DFT results

[r²SCAN + spin-orbit coupling] FrLiSO3·2H2O (Cm): spin splitting of the valence band = 6 meV, energy separation of the spin-split conduction bands = 1 meV, spin-splitting strength α in the conduction band = 0.05 eV Å
[DFT-r2SCAN] Mg3Zn5Ga2 (C2/c): electric field gradient (EFG) Vzz at gallium nuclei = -7.21 ×10²¹ V/m², Ga quadrupolar asymmetry parameter ηQ = 0.12, Ga NQCC (absolute value) = 29.8 MHz, Ga NQR frequency ν_NQR (highest line) = 14.9 MHz
[DFT-r2SCAN] Fe3 Mo1 Ti4 (P4/mmm): unscreened Drude plasma energy = 4.53 eV, minimum Drude plasma frequency over polarization directions = 3.10 eV, position of the lowest plasmon resonance = 10.38 eV, solar absorptance at zero transmittance = 40 %, daylight transmission at 10 nm thickness = 13 %, width of the hyperbolic frequency range = 0.00 eV
[GW (G0W0@r²SCAN)] Ba1 Li2 Mg1 O8 P2 (P3̄): computed minimum direct band gap = 9.45 eV, quasiparticle weight at the valence band maximum = 0.81, quasiparticle renormalization factor Z at the CBM = 0.87, computed band-gap energy (incl. SOC) = 9.36 eV, computed spin-orbit-corrected direct band-gap energy = 9.43 eV
[r²SCAN+rVV10 shifted to the HSE06 gap] Cs1 S6 Sb1 (P2₁/c): long-wavelength index of refraction = 2.38, electronic part of the relative permittivity (εel) = 5.68, 589 nm refractive index = 2.61, long-wavelength birefringence = 0.274, birefringence at 589 nm = 0.417, direct-transition absorption onset at α = 1 × 10⁴ cm⁻¹ = 2.43 eV
[r²SCAN+rVV10] RbSbCl2F2 (P2/c): convex hull distance ΔE_hull = 26 meV per atom, atomization energy per atom = 3.48 eV atom⁻¹, volumetric mass density = 3.63 g/cm3, DFT+SOC formation energy = -2.137 eV atom⁻¹
[DFT-r2SCAN] Al1 Ca3 Ga1 Ge2 (Imm2): DOS at the Fermi level = 0.24 per eV per atom
[DFT-r2SCAN] C1 Ir1 La2 Pd1 (P4/mmm): La 5d PDOS at EF (states/eV/La atom) = 0.47, La 4f PDOS at EF (states/eV/La atom) = 0.050, Ir 5d PDOS at EF (states/eV/Ir atom) = 0.29, Pd 4d PDOS at EF (states/eV/Pd atom) = 0.15, C 2p PDOS at EF (states/eV/C atom) = 0.16
[DFT-r2SCAN] Y2Co5Zn5 (Pmmm): Y 4d PDOS at EF (states/eV/Y atom) = 0.69, Co 3d PDOS at EF (states/eV/Co atom) = 0.57, Zn 3d PDOS at EF (states/eV/Zn atom) = 0.013
[r²SCAN+rVV10] Cs2TlP (Imm2): closest Tl–P contact distance = 2.72 Å, closest Cs–P contact distance = 3.52 Å
[DFT-r2SCAN] Mo2 Ni1 Pd6 (Fmmm): saturation magnetisation μ_0M_s = 0.11 T, electron spin polarisation at εF = -21 %
[r²SCAN shifted to the HSE06 gap] Cd1 Cu2 Ge1 S2 Se2 (Fmm2): computed excess of the optical onset over the energy gap = 0.04 eV, direct-transition absorption onset at α = 10 × 10⁴ cm⁻¹ = 2.18 eV, α at 589 nm (direct transitions only) = 8.8 per μm, theoretical maximum power conversion efficiency of a 0.5 μm thick solar cell from direct absorption = 31.6 %
[r²SCAN+U] wurtzite cobalt(II) oxide: rate of change of the band gap with pressure = 0.8 meV/GPa, computed band gap volume deformation potential = -0.12 eV, computed aV (lowest direct gap) = -0.12 eV, fractional change in magnetic moment per fractional change in volume = 0.18, hydrostatic bulk modulus = 144 GPa [observed: CoO (Fm-3m): bulk modulus = 180 GPa]
[r²SCAN+rVV10] C12H30N8O6Pt (P-1): electron effective mass m* = 2.20 m_e
[DFT-r2SCAN] Ca3 In1 Zn1 (Cmcm): average interband ε₂ between 800 and 2500 nm = 34
[DFT-r2SCAN] Ge1 Hf4 N2 Sn1 (P6̄m2): reflectance at 450 nm = 56 %, reflectance at 550 nm = 52 %, reflectance at 633 nm = 52 %, reflectance at 650 nm = 53 %
[DFT-r2SCAN] NaCu2HgF8 (I422): Cu-site μ_spin magnitude (incl. SOC) = 0.40 μB, total spin magnetic moment with spin-orbit coupling = 1.00 μB per formula unit
[DFT-r2SCAN] Sc2Zn3Al3 (Pmmm): unscreened Drude plasma energy = 5.32 eV, minimum Drude plasma frequency over polarization directions = 4.98 eV, position of the lowest plasmon resonance = 14.40 eV, solar absorptance at zero transmittance = 39 %, daylight transmission at 10 nm thickness = 21 %, width of the hyperbolic frequency range = 0.00 eV
[DFT-r2SCAN] Ti2Mo3Si3 (Ibam): formation enthalpy = -0.62 eV atom⁻¹
[DFT-r2SCAN] Ir2In3 (P-3m1): width of the hyperbolic frequency range = 0.00 eV, average interband ε₂ between 800 and 2500 nm = 24
[DFT-r2SCAN] Ir1 Sn8 Sr4 (Pmm2): density of states at the Fermi level with spin-orbit coupling = 0.46 per eV per atom
[DFT-r2SCAN] Y3ScAs4 (Cmmm): atomic volume = 23.7 Å^3/atom
[DFT-r2SCAN] RbZnRhF6 (Imma): n(Rb 4p) per atom summed over filled states = 6.0, occupied Rb 4p band center relative to the valence band maximum = -9.59 eV, n(Zn 3d) per atom summed over filled states = 9.9, occupied Zn 3d band center relative to the valence band maximum = -4.05 eV, n(Rh 4d) per atom summed over filled states = 7.1, occupied Rh 4d band center relative to the valence band maximum = -1.92 eV
[DFT-r2SCAN] KGaH₄ (potassium gallium hydride) (Pnma): m*h,a = 1.6 m_e, hole effective mass along the b axis = 1.8 m_e, effective mass of holes in the c direction = 2.2 m_e
[DFT-r2SCAN] Mo1 Ta3 Zr2 (R3̄m): stiffness coefficient c11 = 234 GPa, stiffness coefficient c12 = 126 GPa, stiffness coefficient c13 = 130 GPa, stiffness coefficient c33 = 274 GPa, stiffness coefficient c44 = 44.3 GPa, stiffness coefficient c14 = 8.2 GPa
[DFT-r2SCAN] Be1 Cr1 S7 Y3 (P6₃): electron DOS effective mass = 5.0 m_e, effective density of states at the conduction band edge at 300 K = 2.8e+20 cm^-3, energy of the next same-spin conduction band above the lowest conduction band = 0.00 eV, hole eff. mass = 1.0 m_e, density-of-states mass md* for holes = 1.3 m_e, effective valence band density of states (300 K) = 3.6e+19 cm^-3
[DFT-r2SCAN] Ir2 La1 P1 Sn1 (P4/nmm): La 5d PDOS at EF (states/eV/La atom) = 0.41, La 4f PDOS at EF (states/eV/La atom) = 0.059, Ir 5d PDOS at EF (states/eV/Ir atom) = 0.31, Sn 5s PDOS at EF (states/eV/Sn atom) = 0.053, Sn 5p PDOS at EF (states/eV/Sn atom) = 0.23, P 3p PDOS at EF (states/eV/P atom) = 0.21
[DFT-r2SCAN] Ba3Ir2Zn (P21/c): ρ × λ (worst axis) = 130 ×10⁻¹⁶ Ω m²
[DFT-r2SCAN] K1 O8 Pa1 V2 (P3̄m1): hole eff. mass (ab plane) = 2.1 m_e, effective mass of holes in the c direction = 3.9 m_e
[DFT-r2SCAN] Co8 Hf3 Zr1 (R3m): formation enthalpy = -0.26 eV atom⁻¹
[DFT-r2SCAN] Y5In2As (I4/mcm): DOS at the Fermi level = 0.62 per eV per atom
[DFT-HSE06] Cd1 F12 Hg4 (I4/mmm): computed band-gap energy (incl. SOC) = 0.00 eV